DFT results

crystal	space group	case	method	remark	result
amorphous indium gallium zinc oxide with an atomic ratio of In:Ga:Zn = 4:1:1	-	Ga atom (bonded to 4 O; 3.26 Å from the defect) at an O vacancy (charge 0; the missing O was bonded to 2 In, 1 Ga and 1 Zn; nearest metals Zn at 1.7 Å, Ga at 1.7 Å, In at 2.4 Å, In at 2.4 Å and Ga at 3.3 Å)	r2SCAN	not checked against measurements; a learned potential made the glass; with the core hole its sign may differ	initial-state Ga 1s core-level binding energy shift relative to the Ga average in the defect-free film 0.12 eV; initial-state ΔBE(Ga 1s) vs. the same atom without the defect 0.10 eV
amorphous indium gallium zinc oxide with an atomic ratio of In:Ga:Zn = 1:3:6	-	O atom (bonded to 2 Ga and 1 Zn; 3.14 Å from the defect) at interstitial H (charge +1; as a hydroxyl; nearest metals Ga at 2.4 Å, Ga at 2.5 Å, Zn at 2.8 Å, In at 3.4 Å and Zn at 3.5 Å)	r2SCAN	such values missed their lab check; a learned potential made the glass	C_Q(¹⁷O) 4.70 MHz; asymmetry parameter of the nuclear quadrupole interaction 0.64
isolated W adatom on Mg(0001)	-	-	r2SCAN+rVV10	this method missed its lab check on barriers; the adatom is metastable, as it's lower once it enters or rearranges the surface	hopping diffusion barrier E_hop along the lowest-barrier direction 0.055 eV
initially adsorbate-free Ru(0001) slab with O added at an areal density of 7.9 nm⁻²	-	recoil ejection of O from the surface, oxygen at the very top of the slab, attached through 3 O–Ru bonds, recoiling perpendicularly outward, 0 K, 0.76 nm² cell	r2SCAN	-	average O-Ru bond length to the surface before the kick 1.99 Å; q(O) of the kicked atom (Bader partitioning, before recoil) -0.79 e; pre-recoil average Bader net charge of the ruthenium atoms bonded to it 0.40 e
Si2CN4	Aea2	Ga on C's site	r2SCAN with HSE06 band edges	a further charge may be stable; this method missed its lab check	highest stable charge q 0.00 e
the reaction AlH(CH3)2* → Al(CH3)2* + H* on Al-terminated RuAl(100) precovered with 2.5 acac per nm²	-	1.61 nm² cell, acac: acetylacetonate	harmonic transition-state theory on r2SCAN+rVV10//rev-vdW-DF2	the same calculation in rev-vdW-DF2 missed its lab check on clean surfaces' barriers; the barrier may be too high, as the path starts above the reactants' lowest state; the layer rearranges into a higher form than its reference, and a lower one may exist	base-10 logarithm of the forward reaction rate constant in s⁻¹ at 200 °C -5.1; base-10 logarithm of the forward reaction rate constant in s⁻¹ at 300 °C -1.8; base-10 logarithm of the forward reaction rate constant in s⁻¹ at 400 °C 0.5; log10 of the reverse rate coefficient in s⁻¹ per surface site at 300 °C, for unit coverages of the reacting species 0.8; log10 of the reactive sticking coefficient at 300 °C, neglecting site blocking by the layer -4.3
hydroxylated monoclinic ZrO2(-111) surface (4.5 bridging OH/nm²)	-	O atom (bonded to C, and to Zr of the surface) of intact adsorbed MeCHO, adsorption density 0.75 nm⁻²	r2SCAN+rVV10	a bond of the surface opens	r(O-C) 1.36 Å; length of the O-Zr bond to the substrate 2.06 Å; height above the topmost non-hydrogen atom of the adsorbate-free surface 0.4 Å
aqueous reaction H2O + [SiF3(OAl(OH)3)]⁻ → SiF3(OH) + [Al(OH)4]⁻	-	1 M in pure H2O, no dissociation, no explicit solvent waters	PBE0-D3(BJ)/SMD//B3LYP-D4	checked against only a few measurements	ΔG_rxn at 25 °C 41.9 kJ mol⁻¹
Ni(CH2CHCH2)2* → Ni(CH2CHCH2)(CH2CHCH)* + H* on the Ni-terminated δ-Ni2Si(100) surface (b < a < c setting) with 4.8 I/nm² preadsorbed	-	1.05 nm² surface supercell	rev-vdW-DF2	this method missed its lab check on clean surfaces' barriers; it binds differently on the clean surface	ETS(covered) − ETS(clean), both relative to the gas phase 2.09 eV
reaction CH2C* → CH2* + C* on Al/Cu-terminated η2-CuAl(001) (axes b < c < a)	-	-	r2SCAN+rVV10//rev-vdW-DF2	the same calculation in rev-vdW-DF2 missed its lab check	activation barrier relative to the adsorbed reactant 2.01 eV
α-cristobalite SiO2(101) with 4.9 single silanols per nm²	-	loss peak (mostly the C-H stretch of CH bonded to two C and Ru) in the infrared difference spectrum (after less before, reacting groups only, field normal to the surface, 20 cm-1 line width) of the step O-Ru(C5H5)* + H2O + H2O → O-Ru(OH)* + CpH + H2O (earlier: RuCp2 binds at O-H and loses Cp as CpH), 1.6 nm² cell	r2SCAN+rVV10	such values missed their lab check in r2SCAN+rVV10; the product may have lower forms	harmonic vibrational wavenumber ν̃ 3216 cm^-1
polar o-phase (Pca21) HfO2 (100) film with 6 layers of metal ions and vacuum on both sides	-	polar axis c, 1×2 cell, bare, doped with 1 La for Hf and 1 F for O per 51 Å² cell, dopants in the middle layers	r2SCAN+rVV10	not checked against measurements	mean doping-induced bond-vector change in cation layer 1 from the surface, averaged over both faces 0.10 Å; mean doping-induced bond-vector change in cation layer 2 from the surface, averaged over both faces 0.14 Å; mean doping-induced bond-vector change in cation layer 3 from the surface, averaged over both faces 0.17 Å
cubic GaP	-	Nb dopant on a Ga site, most stable geometry for each charge state	r2SCAN	not checked against measurements	Ω_rel at q = 0 7.8 Å³; strain derivative of the formation energy in charge state 0 under tensile biaxial strain in the (001) plane -49 meV/%; strain coefficient of the formation energy for uniaxial stress along [110], tension positive, charge state q = 0 -24 meV/%
diamond cubic Si	Fd-3m	S on Si's site next to interstitial Cl, charge 0, Cs symmetry, atom: the defect's S, with 2 Si as neighbours	RPBE at r2SCAN's lattice	-	ωE (stiffest axis, all other atoms clamped, 64-site cell, 1 k-point) 361 cm^-1
aqueous-phase Si–N bond cleavage of Si(OSiH3)(NH2)2–NHSiH3 (silicon oxynitride cluster) by HF alongside H3PO4	-	associative route in 1 M pre-associated etchant with 3 extra explicit solvent waters	ωB97M-V/C-PCM//B3LYP-D4	this method missed its lab check; probably overstates the barrier, as another protonated group would leave first; another of the molecules may react from a side branch more easily; ωB97M-V's Si-N barriers are far below those from measured etch rates	largest free energy barrier at 25 °C measured from the reactants or any preceding on- or off-pathway minimum 81.6 kJ mol⁻¹; log10 of the pseudo-first-order Eyring rate constant per bond in s⁻¹ at 25 °C and 1 mol/L preassociated etchant -1.5
polar o-phase (Pca21) Hf0.5Zr0.5O2 (001) film with 6 layers of metal ions and vacuum on both sides	-	c as polar axis, alternating Hf and Zr planes, 1×2 cell, positive face terminated by 2 OH⁻ and negative face by 2 H⁺, 1 Zn for Hf with 1 O vacancy per cell of 53 Å², dopants in the mid-slab layers	r2SCAN+rVV10	not checked against measurements; the doped film is only metastable; includes a rearrangement of a face	doping energy with wurtzite ZnO as Zn reservoir and monoclinic HfO2 as product phase 1.247 eV per Zn
CH3OH* → CH3O* + H* on Mo(321) already carrying 6.3 × 10¹⁴ I adatoms/cm²	-	1.11 nm² surface supercell	rev-vdW-DF2	the layer rearranges into a higher form than its reference, and a lower one may exist	transition-state O–H bond length for the bond being broken 1.30 Å; rigid-slab imaginary frequency at the first-order saddle point, given as a positive number 1435 cm^-1; Q_ads^TS (Bader, net) -0.41 e; ZPE difference between transition state and initial state -0.19 eV
non-crystalline In-Ga oxide of metal composition In:Ga = 1:1	-	O atom (bonded to 3 In and 1 Ga; 2.90 Å from the defect) at interstitial H (charge +1; as a hydroxyl; nearest metals Ga at 2.3 Å, Ga at 2.4 Å, Ga at 2.7 Å, Ga at 2.8 Å and In at 2.9 Å)	r2SCAN	such values missed their lab check; a learned potential made the glass	C_Q(¹⁷O) -1.86 MHz; asymmetry parameter of the nuclear quadrupole interaction 0.85
InGaZnO4 (amorphous, quench rate = 3 K/ps)	-	O atom (neighbours Ga at 1.84 Å (which has 4 O), Ga at 1.97 Å (5 O), In at 2.15 Å (6 O)), pristine, quenched model 8, 1 eV broadening, energies calibrated against the measured ZnO peak	r2SCAN with a full core hole	not checked against measurements; a learned potential made the glass	maximum cross-section σ_max of the 1st of 4 O K-edge absorption peaks 0.99 Mb; O K-edge absorption cross section at the 2nd of 4 peaks 0.80 Mb; O K-edge XANES peak cross-section (peak 3 of 4) 0.80 Mb; O K-edge XAS peak cross-section (peak 4 of 4) 0.44 Mb
diffusion of subsurface F toward the stepped Ir(211) surface	-	weakest-bound of 7 F adatoms per supercell (9.6 atoms/nm²), from its preferred site 2.15 to 4.3 Å below the surface to its preferred subsurface site in the top 2.15 Å, others still adsorbed	BEEF-vdW + harmonic transition-state theory on rescaled rev-vdW-DF2 geometries and vibrations	not checked against measurements; the saddle leads to a state with a displaced host atom	log₁₀ k (T = 200 °C, k in s⁻¹) 12.8; log₁₀ k (T = 300 °C, k in s⁻¹) 12.9; log₁₀ k (T = 400 °C, k in s⁻¹) 12.9
amorphous indium gallium zinc oxide with an atomic ratio of In:Ga:Zn = 1:2:1	-	O atom (bonded to 1 In, 1 Ga and 2 Zn; 2.78 Å from the defect) at an O vacancy holding one H (charge -1; as H on metal; the missing O was bonded to 1 In, 1 Ga and 1 Zn; nearest metals In at 1.6 Å, Zn at 1.9 Å, Ga at 2.1 Å, Ga at 3.1 Å and Ga at 3.3 Å)	r2SCAN	not checked against measurements; a learned potential made the glass; it may ionize in a larger cell; metals trap two of the electrons, and in HSE06 such forms are almost never as stable as charge +1; includes a lasting rearrangement of the glass; without the cell's charged background, about 0.2 eV higher per unit of positive charge; with the core hole its sign may differ	initial-state O 1s core-level binding energy shift relative to the O average in the defect-free film 0.30 eV; initial-state ΔBE(O 1s) vs. the same atom without the defect 0.17 eV
the reaction SiCl2* → SiCl* + Cl* on Co/Si-terminated CoSi(100) precovered with 10.2 O per nm²	-	1.17 nm² cell	harmonic transition-state theory on optB88-vdW//rev-vdW-DF2	the same calculation in rev-vdW-DF2 missed its lab check on clean surfaces' barriers; the saddle has no imaginary mode on a rigid slab; the surface itself rearranges; counts from the reactant's rearranged layer; may include a further rebuilding of the surface; any barrier to entering the layer is left out	log10 of the reactive sticking coefficient at 300 °C, neglecting site blocking by the layer 0.0
amorphous Al2O3 layer on beta-Ga2O3(-201)	-	O atom (bonded to 3 Al at 1.80 to 1.88 Å; 2.7 Å from the defect's centre; 1.4 Å into the amorphous Al2O3 from the interface) at an O vacancy with added 2 F (charge 0; 0.9 Å into the amorphous Al2O3 from the interface) in a stack	PBEsol ΔSCF on HSE06 geometries	atoms' shifts narrowly missed their lab check; one small model of the interface; the glass has partly ordered; includes this model's interface dipole	O 1s CLS vs. the mean O 1s line in pristine β-Ga2O3 -0.22 eV; initial-state part of the O 1s shift (relative to the mean line inside the β-Ga2O3 without the defect) -1.15 eV; final-state (screening) part of the O 1s shift (relative to the mean line inside the β-Ga2O3 without the defect) 0.93 eV
the reaction Hf(N(CH3)2)3(Cp)* → Hf(cyclo[CCHCHCHCH])(N(CH3)2)3* + H* on Hf/N-terminated HfN(100)	-	-	harmonic transition-state theory on rev-vdW-DF2	this method missed its lab check on barriers; an adsorbate's ring lies on the surface, and has nearly left its metal	log10 of the reverse rate coefficient in s⁻¹ per surface site at 300 °C, for unit coverages of the reacting species -6.7
ZnO	P63mc, hexagonal	B4 phase, fixed isotropic pressure 8 GPa, tensile axis [0001], all other stresses relaxed, hydrostatic state as the reference for stress and strain	r2SCAN	on a k-mesh that may miss the band edges	calculated band gap at 12.5% tensile strain 0.82 eV; calculated band gap at 15% tensile strain 0.64 eV; calculated band gap at 17.5% tensile strain 0.43 eV; calculated band gap at 20% tensile strain 0.21 eV; calculated band gap at 22.5% tensile strain 0.00 eV; calculated band gap at 23.8% tensile strain 0.00 eV
RuSi	Pm-3m, cubic	vacancy-mediated vanadium diffusion, at a Si lattice site with a paired Si vacancy, rich limits bounded by the pure elements or by spontaneously forming vacancies, no competing compounds included	r2SCAN	this method missed its lab check; the lone guest isn't fully relaxed; diffusion in real samples may be far faster	diffusion activation energy at the equilibrium vacancy concentration under Ru-rich conditions 3.91 eV; diffusion activation energy at the equilibrium vacancy concentration under Si-rich conditions 4.18 eV
Si2N2O	Cmc21	Ni on Si's site, charge -2, spin 1, about C1 symmetry, nucleus: O with 1 Si at 1.57 Å and 1 Ni at 1.88 Å, 1.88 Å from the atom with the most spin	DD-PBE0 on HSE06 geometries	-	¹⁷O A_iso -14.8 MHz; anisotropic ¹⁷O hyperfine coupling constant b (A∥ = a + 2b) -2.22 MHz; CQ(¹⁷O) -2.57 MHz; net unpaired spin inside the atomic Voronoi polyhedron 0.042 electrons
ordered In0.25Al0.75As	P-43m, cubic	Hf dopant on an In site, chemically ordered alloy	r2SCAN	-	Bader charge of the Hf atom in charge state +1 1.86 e
a shorted capacitor of wurtzite Al0.67Sc0.33N (0001) between Mo(110) electrodes	-	8 cation planes thick, ordered alloy with zigzag chains of the rarer cation, bcc Mo strained to fit the film, abrupt single-domain model, with Ta in place of the metal of the electrode's first plane at its top interface, polarized toward the top interface, planes counted from the interface that the polarization points away from	r2SCAN+rVV10	not checked against measurements	average cation Bader charge in cation layer 1 2.18 e; average cation Bader charge in cation layer 2 2.23 e; average cation Bader charge in cation layer 3 2.23 e; average cation Bader charge in cation layer 4 2.23 e; average cation Bader charge in cation layer 5 2.23 e; average cation Bader charge in cation layer 6 2.22 e
non-crystalline In-Zn oxide of metal composition In:Zn = 5:1	-	O atom (bonded to 4 In; 2.99 Å from the defect) (the higher in coupling of 2 such) at an O vacancy with one H 2.8 Å away (charge -1; as H on metal; the missing O was bonded to 2 In and 1 Zn; the metals nearest to the vacant site are In at 1.8 Å, Zn at 1.9 Å, In at 2.5 Å, Zn at 2.7 Å and In at 3.6 Å)	HSE06 on r2SCAN geometries	such values missed their lab check; a learned potential made the glass; it may ionize in a larger cell; metals trap two of the electrons, and in HSE06 such forms are almost never as stable as charge +1	C_Q(¹⁷O) 2.44 MHz
pre-reaction complex of the gas-phase oxidative addition Ru(CH2CHCH2)2 + SiH2Cl2 → Ru(CH2CHCH2)2(SiH2Cl)Cl	-	multiplicity = 1	PBE0-D3(BJ)//ωB97X-D3(BJ)	not checked against measurements	relative enthalpy ΔH at 298 K (isolated reactants taken as zero) -170.0 kJ mol⁻¹
[Cd(C3H2O4)2(H2O)3]2- in aqueous media	-	octahedral, singlet, ligand bound by 3 carboxyl O; ligand, in any protonation state: malonate	B3LYP-D4/C-PCM with no outer waters	-	length of the O–H bond to the most positive H atom 0.971 Å; zero point energy EZP 472.3 kJ mol⁻¹; coordination number of the Cd center 6